## tantalum diffusion along the coincidence-site-lattice interface between rhodium (111) and titanium-terminated TiN(111), 16:13 surface unit cells, twist angle 13.9°, in-plane strain in TiN of -0.4% and -0.4%
r2SCAN results
remark: this method missed its lab check; an idealized interface; metastable, as the host can rebuild around the defect
migration barrier of the pair of substitutional Ta and a vacancy on Rh sites (along [-101]): 1.99 eV
migration barrier of the pair of substitutional Ta and a vacancy on Rh sites (along [1-21]): 1.99 eV